La2Pd2Au3 in #12, (001) surface plane, 13.4 Å film; r2SCAN; work function 4.4 eV
BaPdZn2 in R3m, (11-20) surface, 8.8 Å film; r²SCAN+SOC; work function 2.9 eV
HfPt2Cu, thin film exposing the (100) face, about 8 Å thick ({110} on the underlying tetragonal axes), with Ag for the outermost Cu; optB88-vdW; work function 4.9 eV
Hf2RuSi2 in #12, (010) surface plane, 6.0 Å film; PBEsol; work function 4.3 eV